DFT results

NiSi2 (Fm-3m), C bound to the Si vacancy, C next to 4 Si, one Ni atom moved from its own site to a site of Si, including the vacancy's formation, C taken from CH4 with release of H2, removed Si referred to the pure element / RPBE on rescaled r²SCAN geometries (remark: not checked against measurements) / solution energy E_sol excluding zero-point energy: 4.42 eV / zero-point-corrected dissolution energy (zero-point term from r²SCAN): 3.89 eV
Ta2AlC (P63/mmc), rhenium substituting for tantalum (ReTa) / RPBE on r²SCAN geometries (remark: not checked against measurements) / dissolution energy of Re with elemental bulk Re and Ta as reference states: 1.49 eV
Mo2C (Pbcn), La on Mo's site, rich limits set by the pure elements or spontaneous vacancies, ignoring other compounds / PBEsol on r²SCAN geometries (remark: not checked against measurements) / defect formation energy of dissolved La, Mo-rich chemical potentials, bulk La reference: 3.28 eV / defect formation energy of dissolved La, C-rich chemical potentials, bulk La reference: 2.98 eV
TiSi2 (Fddd), beryllium substituting for silicon (BeSi) / PBEsol on r²SCAN geometries (remark: not checked against measurements) / dissolution energy of Be with elemental bulk Be and Si as reference states: 1.34 eV
HfN (Fm-3m), vanadium substituting for hafnium / RPBE on r²SCAN geometries (remark: not checked against measurements) / dissolution energy of V with elemental bulk V and Hf as reference states: 1.38 eV
Ru2Al3 (I4/mmm), calcium substituting for aluminum (CaAl), the lowest of the inequivalent sites, rich limits set by the pure elements or spontaneous vacancies, ignoring other compounds / DFT-r2SCAN (remark: not checked against measurements) / defect formation energy of dissolved Ca, Ru-rich chemical potentials, bulk Ca reference: 1.84 eV / defect formation energy of dissolved Ca, Al-rich chemical potentials, bulk Ca reference: 3.12 eV
interstitially incorporated Ir in amorphous MgAl2O4, charge 0, mean over cells' lowest sites / HSE06 on r²SCAN geometries (remark: not checked against measurements; a learned potential made the glass) / solution energy relative to a free Ir atom: -1.99 eV
TiN (Fm-3m), hafnium substituting for titanium (HfTi) / DFT-r2SCAN (remark: not checked against measurements) / dissolution energy of Hf with elemental bulk Hf and Ti as reference states: 0.39 eV
Ti2AlC (P63/mmc), rhodium substituting for carbon (RhC) / optB86b-vdW on r²SCAN geometries (remark: not checked against measurements) / solution energy of Rh relative to bulk Rh and diamond: 4.77 eV
MoP (P-6m2), Sn on P's site / optB86b-vdW on r²SCAN geometries (remark: not checked against measurements) / dissolution energy of Sn with elemental bulk Sn and P as reference states: 3.08 eV
Ta4N3 (I4/mmm), interstitial gold atom (Au_i), vacancy-ordered rock-salt structure / optB86b-vdW on r²SCAN geometries (remark: not checked against measurements) / Au defect formation energy (reference: elemental bulk Au): 5.79 eV
Mo3Si (Pm-3n), interstitial zinc atom (Zn_i) / DFT-r2SCAN (remark: not checked against measurements) / Zn defect formation energy (reference: elemental bulk Zn): 6.07 eV
interstitially incorporated Ag in amorphous Zr2Al2O7, charge +2, Fermi level at mid-gap, mean over cells' lowest sites / DFT-r2SCAN (remark: not checked against measurements; a learned potential made the glass) / formation energy in the Ag-rich limit (bulk Ag reference): 3.34 eV / solution energy relative to a free Ag atom: 0.46 eV
TiAl3 (I4/mmm), antimony substituting for titanium (SbTi), rich limits set by the pure elements or spontaneous vacancies, ignoring other compounds / optB86b-vdW on r²SCAN geometries (remark: not checked against measurements) / defect formation energy of dissolved Sb, Ti-rich chemical potentials, bulk Sb reference: 3.40 eV / defect formation energy of dissolved Sb, Al-rich chemical potentials, bulk Sb reference: 1.79 eV
TiSi (Pnma), silver substituting for silicon (AgSi) / optB86b-vdW on r²SCAN geometries (remark: not checked against measurements) / dissolution energy of Ag with elemental bulk Ag and Si as reference states: 2.42 eV
V2AlC (P63/mmc), titanium substituting for aluminum (Ti_Al) / PBEsol on r²SCAN geometries (remark: not checked against measurements) / dissolution energy of Ti with elemental bulk Ti and Al as reference states: 0.59 eV